Q: What does LDA give for Cd-substituted rocksalt MgO (8 Cd_Mg per 16-f.u. cell) (one quasi-random cell, stress-free, space group P1, pseudocubic axes a ≤ b ≤ c, single domain at 0 K and fixed strain) (remark: the same calculation in r2SCAN+rVV10 missed its lab check; the gap is narrow, which makes responses unsure; r2SCAN+rVV10 misses the rise in permittivity seen in real (Be,Mg)O films)?
A: The lowest principal value of the static dielectric constant κ is 19.1, the second-largest principal static dielectric constant is 21.6 and the largest principal zero-frequency dielectric constant is 25.2.

Q: What does r²SCAN+rVV10 with PBEsol's Born charges and ε∞ give for defective SrZrO3 in the perovskite structure with 1 Sr vacancy and 2 Zr-site Ta per 8 f.u. (lowest arrangement found, stress-free, space group P1, pseudocubic axes a ≤ b ≤ c, single domain at 0 K and fixed strain) (remark: this method missed its lab check; the cell is polar, so this may be a frozen ferroelectric's response)?
A: The lowest principal value of the static dielectric constant κ is 36.8, the second-largest principal static dielectric constant is 42.4 and the largest principal zero-frequency dielectric constant is 45.7.